Simulation summary

[DFT (r2SCAN)] ZrSi2 [Cmcm], Cl on Si's site near Si on Zr's site (remark: not checked against measurements): formation energy relative to that of off-center Cl on Zr's site = -0.31 eV